Simulation summary

## CuAl2 (No. 140), sodium impurity atoms dissolved, Δμ_i ≤ 0 and vacancy E_f ≥ 0 as the only bounds on the rich limits, no limits from other compounds
PBEsol on r2SCAN geometries results
remark: the same calculation in r2SCAN missed its lab check; this route is in doubt
Q (V_Al mechanism, equilibrium, Cu-rich, from the most stable site): 1.68 eV
Q (V_Al mechanism, equilibrium, Al-rich, from the most stable site): 1.94 eV

## TiAl3 (No. 139), gallium impurity atoms dissolved, Δμ_i ≤ 0 and vacancy E_f ≥ 0 as the only bounds on the rich limits, no limits from other compounds
PBEsol on r2SCAN geometries results
remark: the same calculation in r2SCAN missed its lab check; this route is in doubt
Q (V_Al mechanism, equilibrium, Ti-rich, from the most stable site): 2.81 eV
Q (V_Al mechanism, equilibrium, Al-rich, from the most stable site): 3.35 eV

## Al3Sc (No. 221), niobium impurity atoms dissolved, Δμ_i ≤ 0 and vacancy E_f ≥ 0 as the only bounds on the rich limits, no limits from other compounds
PBEsol on r2SCAN geometries results
remark: the same calculation in r2SCAN missed its lab check; this route is in doubt
Q (V_Al mechanism, equilibrium, Al-rich, from the most stable site): 4.96 eV
Q (V_Al mechanism, equilibrium, Sc-rich, from the most stable site): 2.12 eV

## NiAl (Pm-3m), dissolved Pt, rich limits set by the pure elements or spontaneous vacancies, ignoring other compounds
optB86b-vdW on r2SCAN geometries results
remark: the same calculation in r2SCAN missed its lab check; this route is in doubt
Q (V_Al mechanism, equilibrium, Ni-rich, from the most stable site): 2.59 eV
Q (V_Al mechanism, equilibrium, Al-rich, from the most stable site): 5.62 eV